Computed values

binary-encounter-Bethe (BEB) theory on Hartree-Fock orbitals with an ωB97M-V threshold predicts that gaseous GaH(NMe2) (name: (dimethylamido)hydridogallium) (remark: not checked against measurements) has a Maxwell-averaged electron ionisation rate coefficient ⟨σv⟩ at T_e = 2 eV of 5.5e-16 m³/s, a Maxwell-averaged electron ionisation rate coefficient ⟨σv⟩ at T_e = 3 eV of 3.3e-15 m³/s, a Maxwell-averaged electron ionisation rate coefficient ⟨σv⟩ at T_e = 5 eV of 1.8e-14 m³/s and a Maxwell-averaged electron ionisation rate coefficient ⟨σv⟩ at T_e = 10 eV of 8.3e-14 m³/s. binary-encounter-Bethe (BEB) theory on Hartree-Fock orbitals with an ωB97M-V threshold gives gaseous SiH2(SMe) (name: dihydrido(methanethiolato)silicon) (remark: not checked against measurements) a Maxwell-averaged electron ionisation rate coefficient ⟨σv⟩ at T_e = 2 eV of 6e-16 m³/s, a Maxwell-averaged electron ionisation rate coefficient ⟨σv⟩ at T_e = 3 eV of 3.7e-15 m³/s, a Maxwell-averaged electron ionisation rate coefficient ⟨σv⟩ at T_e = 5 eV of 2e-14 m³/s and a Maxwell-averaged electron ionisation rate coefficient ⟨σv⟩ at T_e = 10 eV of 8.8e-14 m³/s. binary-encounter-Bethe (BEB) theory on Hartree-Fock orbitals with an ωB97M-V threshold predicts that gaseous Al(CF3)Cl2 (name: dichloro(trifluoromethyl)aluminium) (remark: not checked against measurements) has a Maxwell-averaged electron ionisation rate coefficient ⟨σv⟩ at T_e = 2 eV of 8.9e-17 m³/s, a Maxwell-averaged electron ionisation rate coefficient ⟨σv⟩ at T_e = 3 eV of 1.1e-15 m³/s, a Maxwell-averaged electron ionisation rate coefficient ⟨σv⟩ at T_e = 5 eV of 9.8e-15 m³/s and a Maxwell-averaged electron ionisation rate coefficient ⟨σv⟩ at T_e = 10 eV of 6.4e-14 m³/s. binary-encounter-Bethe (BEB) theory on Hartree-Fock orbitals with an ωB97M-V threshold predicts that gaseous CF3OO (name: trifluoromethylperoxyl radical) (remark: not checked against measurements) has a Maxwell-averaged electron ionisation rate coefficient ⟨σv⟩ at T_e = 2 eV of 1.3e-17 m³/s, a Maxwell-averaged electron ionisation rate coefficient ⟨σv⟩ at T_e = 3 eV of 1.9e-16 m³/s, a Maxwell-averaged electron ionisation rate coefficient ⟨σv⟩ at T_e = 5 eV of 2.3e-15 m³/s and a Maxwell-averaged electron ionisation rate coefficient ⟨σv⟩ at T_e = 10 eV of 2.1e-14 m³/s.